First-principles data

A Cl dopant on an O site (ClO) in Cu<sub>3</sub>BiO<sub>4</sub> [#223] (1 in 16) was studied in HISS, where its average DOS within approximately ±0.4 eV of the Fermi level equals 0.291 states/eV per atom. Within AM05, a neutral Ag antisite on the Pt site (AgPt) (next to 2 Ag, 2 Hf and 8 Pt) in HfPt<sub>6</sub>Ag [#123] (32-atom cell) is found to have an average DOS within approximately ±0.4 eV of the Fermi level of 0.749 states/eV per atom. Within BEEF-vdW, a neutral S monovacancy (VS) in NbW<sub>3</sub>S<sub>2</sub>Se<sub>6</sub> [#44] (24-atom cell) is found to have an average DOS within approximately ±0.4 eV of the Fermi level of 0.224 states/eV per atom. A Sn dopant on a Pd site (SnPd) in B2 PdAl (12.5% Sn) was studied in SCAN, where its average DOS within approximately ±0.4 eV of the Fermi level equals 0.223 states/eV per atom.